[PBEsol] NiPt₂Fe (#123), -0.75% uniaxial strain along [001]: net magnetic moment μ = 1.17 μB per atom
[r2SCAN+D3(BJ)-ATM] YLi₂RbCl₆ (#148): minimum optical phonon frequency ω_min at the Γ point (imaginary modes negative) = 50.02 1/cm, average ε_∞ = 2.432, directionally averaged long-wavelength refractive index = 1.560, birefringence Δn (n_e − n_o) = -0.086
[r2SCAN] GaZn₃Pd₃Ba₃Si₂ (#8) (remark: doubtful): energy of mixing ΔE_mix (reference states: BaPdZnGa and BaPdZnSi, both in space group R3m) = 2.469 meV per atom
[PBEsol] SnCoNa₂O₄ (#10): volume per atom = 11.4 Å³/atom